1. In-Ga-Zn oxide (amorphous, 3:2:1 metal atomic ratio), O atom (bonded to 2 In and 1 Zn; 3.98 Å from the defect) at interstitial H (charge +1; as a hydroxyl; nearest metals Zn at 2.4 Å, Ga at 2.5 Å, Zn at 2.5 Å, In at 2.9 Å and In at 3.1 Å): HSE06 on r2SCAN geometries (remark: such values missed their lab check; a learned potential made the glass) quadrupole coupling C_Q of ¹⁷O 4.61 MHz
2. Pt_i in amorphous NbN, relaxation started from the biggest holes in the network, averaged over sites: PBEsol on r2SCAN geometries (remark: the same calculation in r2SCAN missed its lab check; a learned potential made the glass; other atoms move most in some hops; the glass settled further at some sites; some hops don't start from their lowest state; single hops understate the barrier to diffusion) barrier of the easiest single hop 1.75 eV, solution energy at the easiest hop's saddle (against bulk Pt) 2.32 eV
3. O substituting for N near the interface of SiO2 on Si3N4, 3-coordinated site (all Si) in amorphous Si3N4, 0.5 Å away from interface 2: r2SCAN (remark: one site in one model; the same calculation in HSE06 missed its lab check) effective correlation energy U (charge 0) 0.59 eV
4. tetragonal (P42/nmc) Hf0.5Zr0.5O2 with Cr on 18.8% of the cation sites and compensating vacancies on 4.69% of the O sites, stress-free, one quasi-random Hf13Zr13Cr6O61 cell: LDA (remark: the same calculation in r2SCAN+rVV10 missed its lab check; the tetragonal cell is distorted, and is tetragonal only on average; an electronic state is unsure) energy relative to the polar Pca21 phase -2.8 meV per formula unit
5. In-Ga-Zn oxide (amorphous, 5:1:3 metal atomic ratio), O atom (bonded to 2 In and 2 Zn; 3.97 Å from the defect) at an O vacancy (charge +2; the missing O was bonded to 3 In and 1 Zn; nearest metals Zn at 2.1 Å, In at 2.5 Å, In at 2.6 Å, In at 2.8 Å and Zn at 3.1 Å): LAK on r2SCAN geometries (remark: such values missed their lab check; a learned potential made the glass; includes a lasting rearrangement of the glass) quadrupole coupling C_Q of ¹⁷O -1.32 MHz
6. In-Ga-Zn oxide (amorphous, 1:4:1 metal atomic ratio), Ga atom (bonded to 4 O; 2.47 Å from the defect) at an O vacancy (charge +2; the missing O was bonded to 1 In and 2 Ga; nearest metals In at 1.8 Å, Ga at 2.2 Å, Ga at 2.5 Å, In at 3.2 Å and Ga at 3.5 Å): HSE06 on r2SCAN geometries (remark: such values missed their lab check; a learned potential made the glass; includes a lasting rearrangement of the glass) quadrupole coupling C_Q of ⁷¹Ga -15.3 MHz
7. monoclinic HfO2 [P2_1/c], nearest-neighbor Cu_i–N_O pair, charge +2, on the O site with 3 Hf at 2.04 to 2.14 Å, atom: N with 1 Cu at 1.84 Å and 3 Hf at 2.15 to 2.20 Å, part of the defect: r2SCAN ΔSCF (remark: such values missed their lab check) core-level N 1s binding-energy shift (relative to N on O's site at charge -1) 1.48 eV, initial-state part of the N 1s shift (relative to N on O's site at charge -1) 1.85 eV, final-state (screening) part of the N 1s shift (relative to N on O's site at charge -1) -0.37 eV
8. alpha-Al2O3 [R-3c], nearest-neighbor La_Al–C_Al pair, lowest formation energy configuration for each q: HSE06 (remark: the supercell may bias an open shell's anisotropy; not checked against measurements) change in formation energy at a hydrostatic volume change of -1.5% (charge +2, Fermi level at the valence band top) 466 meV, change in formation energy at a hydrostatic volume change of +1.5% (charge +2, Fermi level at the valence band top) -467 meV, change in formation energy at -2% biaxial strain in the (001) plane (charge +2, Fermi level at the valence band top) 948 meV, change in formation energy at +2% biaxial strain in the (001) plane (charge +2, Fermi level at the valence band top) -554 meV, change in formation energy at -1% strain under uniaxial stress along [100] in the most favourable orientation (charge +2, Fermi level at the valence band top) 100 meV, change in formation energy at +1% strain under uniaxial stress along [100] in the most favourable orientation (charge +2, Fermi level at the valence band top) -131 meV
9. adsorbate-free InP(001)-2×4 with mixed dimers, reaction NH3(g) → NH2* + H* (dissociative adsorption; NH2 goes to the In atom and H to the P atom) at the two atoms of one dimer (bare In and bare P), simulation cell of area 2.77 nm²: r2SCAN+rVV10 length of the new N-In bond in the product 2.08 Å, length of the new H-P bond in the product 1.42 Å
10. Pd3Be [Cmcm]: PBEsol (remark: not checked against measurements) electron-phonon coupling constant λ 0.150, transport electron-phonon coupling constant λ_tr (along a) 0.137, transport electron-phonon coupling constant λ_tr (along b) 0.151, transport electron-phonon coupling constant λ_tr (along c) 0.160, logarithmic average phonon energy ω_log 14.3 meV
11. β-Si3N4 [P63/m], B on Si's site next to Si on N's site, on the N site with 3 Si neighbours at a mean 1.73 Å, net spin 1 μB at charge +1 and 0 μB at charge 0: HSE06 (remark: the same atoms are lower as another defect; such barriers missed their lab check, and real ones can be far lower) Marcus capture barrier (electron capture at charge +1) 2.40 eV, classical capture barrier from the configuration-coordinate curves (hole capture at charge 0) 0.20 eV, Marcus capture barrier (hole capture at charge 0) 0.12 eV
12. (101) face of α-cristobalite SiO2 functionalized with 4.9 Si–H per nm², one impact of a neutral 25 eV Ar atom, 0° incidence (along the normal), aimed 0.1 Å from the top Si atom, passing an H 1.3 Å above the top at 0.68 Å and an Si at the top at 0.10 Å, slab temperature 0 K: r2SCAN molecular dynamics (remark: the total energy wasn't well conserved; one trajectory, not a mean) kinetic energy of the atoms that stay (at the run's end, after 347 fs) 7.18 eV, gain in potential energy (at the run's end, after 347 fs) 6.90 eV, energy carried off by the damping that stands for the surrounding solid (at the run's end, after 347 fs) 10.35 eV
13. IrO2 [P4_2/mnm], Ge diffusion by exchange with a vacancy, Ir-site substitutional–vacancy pair, vacancy also on the Ir site: optB86b-vdW on r2SCAN geometries (remark: not checked against measurements; activation energies built on it missed their lab check) migration barrier (along [1-10]) 4.55 eV, upper bound on the migration barrier (in all three dimensions) 4.55 eV, top of the highest hop in which the guest moves (above the lowest guest-vacancy pair) 3.16 eV
14. Al(C2H5)3 adsorbed on Al-terminated D023-ZrAl3(110): optB88-vdW//rev-vdW-DF2 (remark: the same calculation in rev-vdW-DF2 missed its lab check on binding energies; some starts fell apart, so it may be short-lived) harmonic free energy of adsorption at 10 Pa (200 °C) 0.13 eV, harmonic free energy of adsorption at 10 Pa (300 °C) 0.43 eV, harmonic free energy of adsorption at 10 Pa (400 °C) 0.72 eV
15. SiO2/Si(001) interface, Si atom (bonded to 1 O at 1.68 Å and 3 Si at 2.34 to 2.35 Å; 2.0 Å from the defect's centre; 0.7 Å into the Si from the interface) at a regular Si-Si bond with added H (charge +1; 0.1 Å into the Si from the interface) in a stack: HSE06 (remark: one small model of the interface; the passivant doesn't stay bonded at the defect; the named bond stays whole, and another breaks) intrinsic-atomic-orbital (IAO) charge of Si (ground state) 0.49 e
16. a-Ga-Zn-O (cation ratio Ga:Zn = 1:5), Zn atom (neighbours O at 1.92, 1.95, 1.95 and 2.05 Å; nearest metal Ga at 3.06 Å; 5.05 Å from the defect) at an O vacancy holding one H (charge 0; as H on metal; the missing O was bonded to 4 Zn; nearest metals Zn at 2.0 Å, Zn at 2.0 Å, Zn at 2.1 Å, Zn at 2.3 Å and Zn at 3.5 Å): LAK on r2SCAN geometries (remark: not checked against measurements; a learned potential made the glass; it may ionize in a larger cell; the isotropic part lacks core polarization; this form is never the stable one in HSE06) isotropic ⁶⁷Zn hyperfine coupling 14.2 MHz, principal ⁶⁷Zn hyperfine value (smallest in size) 13.3 MHz, principal ⁶⁷Zn hyperfine value (middle in size) 13.7 MHz, principal ⁶⁷Zn hyperfine value (largest in size) 15.6 MHz